Simulation summary

When Pb2HfZrO6 (space group I4mm) (+2% biaxial strain in the (110) plane) is calculated with r2SCAN, the calculated smallest direct gap is 3.136 eV.